Simulation summary

BaCa6V4O17 (barium calcium vanadium oxide) [R-3m] by r2SCAN shifted to the HSE06 gap => threshold energy for direct absorption of 1 per micrometer 4.08 eV, calculated absorption onset energy minus bandgap 0.00 eV, threshold energy for direct absorption of 10 per micrometer 4.08 eV, direct optical absorption coefficient α at λ = 589 nm 0.00 per μm, ideal PCE at 0.5 μm absorber thickness (direct transitions only) 0.0 %
C26H36N2O4 [P-1] by r2SCAN+rVV10 shifted to the HSE06 gap => threshold energy for direct absorption of 1 per micrometer 3.49 eV, calculated absorption onset energy minus bandgap 0.00 eV, threshold energy for direct absorption of 10 per micrometer 3.58 eV, direct optical absorption coefficient α at λ = 589 nm 0.00 per μm, ideal PCE at 0.5 μm absorber thickness (direct transitions only) 1.3 %
Cs3NaZn2F8 (cesium sodium zinc fluoride) [P-3m1] by r2SCAN shifted to the HSE06 gap => threshold energy for direct absorption of 1 per micrometer 7.38 eV, calculated absorption onset energy minus bandgap 0.02 eV, threshold energy for direct absorption of 10 per micrometer 8.57 eV, direct optical absorption coefficient α at λ = 589 nm 0.00 per μm, ideal PCE at 0.5 μm absorber thickness (direct transitions only) 0.0 %
LaSb5O12 [R-3m] by r2SCAN shifted to the HSE06 gap => threshold energy for direct absorption of 1 per micrometer 4.95 eV, calculated absorption onset energy minus bandgap 0.25 eV, threshold energy for direct absorption of 10 per micrometer 4.96 eV, direct optical absorption coefficient α at λ = 589 nm 0.00 per μm, ideal PCE at 0.5 μm absorber thickness (direct transitions only) 0.0 %
Rb2CaThSe4 (rubidium calcium thorium selenide) [P2/m] by r2SCAN+rVV10 shifted to the HSE06 gap => threshold energy for direct absorption of 1 per micrometer 3.35 eV, calculated absorption onset energy minus bandgap 0.59 eV, threshold energy for direct absorption of 10 per micrometer 3.66 eV, direct optical absorption coefficient α at λ = 589 nm 0.00 per μm, ideal PCE at 0.5 μm absorber thickness (direct transitions only) 2.5 %
CsLiIn2Br8 (cesium lithium indium bromide) [R32] by r2SCAN+rVV10 shifted to the HSE06 gap => threshold energy for direct absorption of 1 per micrometer 4.12 eV, calculated absorption onset energy minus bandgap 0.18 eV, threshold energy for direct absorption of 10 per micrometer 4.45 eV, direct optical absorption coefficient α at λ = 589 nm 0.00 per μm, ideal PCE at 0.5 μm absorber thickness (direct transitions only) 0.0 %
C16H26O2S2 [P-1] by r2SCAN+rVV10 shifted to the HSE06 gap => threshold energy for direct absorption of 1 per micrometer 4.66 eV, calculated absorption onset energy minus bandgap 0.02 eV, threshold energy for direct absorption of 10 per micrometer 4.85 eV, direct optical absorption coefficient α at λ = 589 nm 0.00 per μm, ideal PCE at 0.5 μm absorber thickness (direct transitions only) 0.0 %
Ba2La2Ge4O13 [C2/c] by r2SCAN shifted to the HSE06 gap => threshold energy for direct absorption of 1 per micrometer 5.80 eV, calculated absorption onset energy minus bandgap 0.18 eV, threshold energy for direct absorption of 10 per micrometer 6.62 eV, direct optical absorption coefficient α at λ = 589 nm 0.00 per μm, ideal PCE at 0.5 μm absorber thickness (direct transitions only) 0.0 %